DFT results

compound; space group; system; functional; remark; CQ(¹⁴N) [MHz]; spin density integrated over the atom's Voronoi cell [electrons]
h-BN; P63/mmc; B on N's site next to O on N's site, at the measured lattice, charge 0, spin 1/2, about C1 symmetry, nucleus: N with 3 B at 1.44 to 1.45 Å, 3.27 Å from the atom with the most spin, the higher in isotropic coupling's size of 2 such; r²SCAN on HSE06 geometries; -; -0.06; 0.022
baddeleyite-type HfO₂; -; substitutional tantalum impurity at the hafnium site adjacent to a nitrogen interstitial (Ta_Hf–Nᵢ), charge +1, spin 1/2, about C1 symmetry, nucleus: N with 1 O at 1.34 Å, 1 Ta at 2.10 Å and 2 Hf at 2.20 to 2.44 Å, part of the defect and with the most spin; r²SCAN on HSE06 geometries; this charge is never the stable one; -4.76; 0.525
wurtzite AlN; P63mc; Sc on Al's site next to Ti on Al's site, charge 0, spin 1/2, about Cs symmetry, nucleus: N with 2 Al at 1.85 Å, 1 Sc at 2.03 Å and 1 Ti at 2.03 Å, 2.03 Å from the atom with the most spin; r²SCAN on HSE06 geometries; -; -1.06; 0.037